First-principles data

| Formula | System | Method | Remark | Core-electron binding energy shift ΔCEBE of O 1s from the O mean in the defect-free film [eV] |
|---|---|---|---|---|
| amorphous InGaZnO₄ quenched at 270 K/ps | O atom (of a hydroxyl; neighbours Ga at 1.87 Å (which has 4 O), Zn at 2.09 Å (5 O), Ga at 2.29 Å (5 O); H at 0.980 Å; 0.98 Å from the defect) at interstitial H (charge -1; as a hydroxyl; nearest metals Ga at 2.3 Å, Ga at 2.3 Å, Zn at 2.4 Å, Zn at 2.5 Å and In at 3.2 Å) | LAK ΔSCF on r²SCAN geometries | a learned potential made the glass; metals trap two of the electrons, and in HSE06 such forms are almost never as stable as charge +1; includes a lasting rearrangement of the glass; without the cell's charged background, about 0.2 eV higher per unit of positive charge | 1.77 |